Simulation summary

The (Be_Si + Be_Si) complex in 4H-SiC (4H polytype, charge -1, spin 1/2, on the hexagonal site of Si and the hexagonal site of Si, about C1 symmetry, nucleus: C with 3 Si at 1.86 to 1.87 Å, with the most spin) was studied in PBEsol on HSE06 geometries, where its ¹³C isotropic hyperfine parameter a_iso equals 31.2 MHz, its b(¹³C) (where A∥ = a + 2b) equals 30.2 MHz and its spin-up minus spin-down electron count in the atom's Voronoi cell equals 0.326 electrons. The (Be_C + V_C) complex in cubic diamond (C) (charge +1, spin 1/2, about Cs symmetry, nucleus: C with 4 C at 1.54 to 1.56 Å, 2.43 Å from the atom with the most spin, mean of 2 alike) was studied in PBEsol on HSE06 geometries (remark: may not be the lowest state of this charge), where its ¹³C isotropic hyperfine parameter a_iso equals 9.74 MHz, its b(¹³C) (where A∥ = a + 2b) equals 2.42 MHz and its spin-up minus spin-down electron count in the atom's Voronoi cell equals 0.018 electrons.